DFT results

1. isolated Ru adatom on a monolayer of Au grown pseudomorphically on Ru(0001): GGA-PBEsol (remark: not checked against measurements; the added element's arrangement is assumed) minimum activation energy for surface diffusion by hopping 0.059 eV